First-principles data

Crystal	System	Method	Remark	Highest occupied level relative to that of the polar Pca2_1 film, aligned at the anions [eV]	ΔEC relative to the polar Pca21 film (aligned at the anions) [eV]
Mg:HfO₂ in the antipolar Pbca phase, 6.25 cation% Mg, with compensating V_O on 3.12% of O sites	epitaxially strained to the (111) plane of the polar phase at 0% biaxial strain, in its own lowest-energy orientation, single Hf₃₀Mg₂O₆₂ SQS	HSE06 on r2SCAN+rVV10 geometries	not checked against measurements	-0.09	0.10